{"formula": "InAlO3", "sg": "R-3", "xc": "GGA-PBEsol", "c13 [GPa]": 117.0, "c33 [GPa]": 317.4, "c44 [GPa]": 81.79, "ν (Hill average)": 0.301, "longitudinal sound velocity v_l (polycrystalline) [km/s]": 7.323, "polycrystalline transverse sound velocity [km/s]": 3.908}
{"formula": "Zn4SSe2Te", "sg": "P-4m2", "xc": "r²SCAN", "c13 [GPa]": 50.91, "c33 [GPa]": 85.49, "c44 [GPa]": 39.74, "ν (Hill average)": 0.298, "longitudinal sound velocity v_l (polycrystalline) [km/s]": 4.462, "polycrystalline transverse sound velocity [km/s]": 2.392}